Simulation summary

[r2SCAN with HSE06 band edges] SrCa3Hf4O12 (Pm), Li on Sr's site (remark: further charges may be stable): emission FWHM at 300 K for electron capture in charge state 0 = 0.66 eV
[r2SCAN with HSE06 band edges] monoclinic zirconium(IV) fluoride (P2_1/c), S_F defect, site 4e at 0.14 0.66 0.52 (remark: further charges may be stable): spectral width of the emission at T = 300 K (h⁺ capture, initial q = -1) = 0.71 eV
[r2SCAN+rVV10 with HSE06 band edges] alpha-V2O5 (Pmmn), interstitial H: spectral width of the emission at T = 300 K (h⁺ capture, initial q = 0) = 0.42 eV
[r2SCAN with HSE06 band edges] ZB gallium monoarsenide, P_Ga defect: spectral width of the emission at T = 300 K (h⁺ capture, initial q = 0) = 0.25 eV
[r2SCAN with HSE06 band edges] Hf3SiO8 (I-42m), Cl on O's site, site 8i at 0.2 0.2 0.42 (remark: further charges may be stable): spectral width of the emission at T = 300 K (h⁺ capture, initial q = 0) = 0.61 eV
[r2SCAN+rVV10 with HSE06 band edges] monoclinic BaGa2As2 (barium gallium arsenide) (P2_1/c), V_Ga defect, site 4e at 0.44 0.01 0.76: spectral width of the emission at T = 300 K (h⁺ capture, initial q = -3) = 0.30 eV
[r2SCAN with HSE06 band edges] monoclinic CdSiAsP (Cc), O_As defect: spectral width of the emission at T = 300 K (h⁺ capture, initial q = -1) = 0.41 eV
[r2SCAN with HSE06 band edges] CuAl3As2Se2 (P-4m2), Al on Cu's site (remark: further charges may be stable): spectral width of the emission at T = 300 K (h⁺ capture, initial q = 0) = 0.39 eV
[r2SCAN with HSE06 band edges] orthorhombic Y2W3O12 (Pbcn), Nb on W's site, site 8d at 0.14 0.11 0.38 (remark: further charges may be stable): emission FWHM at 300 K for electron capture in charge state 0 = 0.63 eV
[r2SCAN with HSE06 band edges] Ba6Sc2Al4O15 (P2/c), La on Ba's site, site 4g at 0.5 0.25 0.58: spectral width of the emission at T = 300 K (h⁺ capture, initial q = 0) = 0.70 eV
[r2SCAN with HSE06 band edges] rhombohedral Sr6CaHf(BO3)6 (R-3), V_O defect, site 18f at 0.01 0.26 0.19: spectral width of the emission at T = 300 K (h⁺ capture, initial q = 0) = 0.88 eV
[r2SCAN with HSE06 band edges] tetragonal LiGeBO4 (I-4), Be_B defect (remark: further charges may be stable): emission FWHM at 300 K for electron capture in charge state 0 = 0.80 eV
[r2SCAN with HSE06 band edges] monoclinic SrSnV2O8 (strontium tin vanadium oxide) (C2/c), vanadium on the Sn site: emission FWHM at 300 K for electron capture in charge state +1 = 0.61 eV
[r2SCAN+rVV10 with HSE06 band edges] tetragonal Ga2TeSe4 (I4/m), H_i defect: spectral width of the emission at T = 300 K (h⁺ capture, initial q = 0) = 0.42 eV
[r2SCAN with HSE06 band edges] rhombohedral Al3O3N (R-3m), Gd_Al defect, site 6c at 0 0 0.37: emission FWHM at 300 K for electron capture in charge state +1 = 0.80 eV
[DD-RSH-CAM] α-Al2O3 (R-3c), interstitial Ru (remark: further charges may be stable): spectral width of the emission at T = 300 K (h⁺ capture, initial q = +1) = 0.95 eV
[r2SCAN with HSE06 band edges] trigonal Hf2N2S (P-3m1), V_S defect (remark: further charges may be stable): spectral width of the emission at T = 300 K (h⁺ capture, initial q = +1) = 0.41 eV
[r2SCAN with HSE06 band edges] tetragonal LaVO4 (I41/amd), Cr on V's site (remark: Its formation energy is below zero at every Fermi level, so either the crystal takes up this defect in bulk, or a competing phase that would limit it isn't listed): spectral width of the emission at T = 300 K (h⁺ capture, initial q = 0) = 0.73 eV
[r2SCAN with HSE06 band edges] orthorhombic Na2LuMoO4(PO4) (Ibca), V_Na defect: emission FWHM at 300 K for electron capture in charge state 0 = 0.84 eV
[r2SCAN+rVV10 with HSE06 band edges] BiSnBS4 (P21), S vacancy, site 2a at 0.1 0.48 0.92 (remark: further charges may be stable): emission FWHM at 300 K for electron capture in charge state +1 = 0.41 eV
[r2SCAN with HSE06 band edges] orthorhombic ZnSiAsP (I2_12_12_1), V_P defect: spectral width of the emission at T = 300 K (h⁺ capture, initial q = -1) = 0.38 eV
[r2SCAN with HSE06 band edges] Ge1 O4 Sn1 (I4₁md, tetragonal), holmium-for-tin substitution (remark: further charges may be stable): emission FWHM at 300 K for electron capture in charge state 0 = 0.65 eV
[r2SCAN with HSE06 band edges] SrHg2O2Cl2 (P21/c), Li on Hg's site, site 4e at 0.4 0.67 0.37: emission FWHM at 300 K for electron capture in charge state 0 = 0.59 eV
[r2SCAN with HSE06 band edges] trigonal indium tellurate (P321), N_O defect, site 6g at 0.09 0.21 0.22: spectral width of the emission at T = 300 K (h⁺ capture, initial q = -1) = 0.63 eV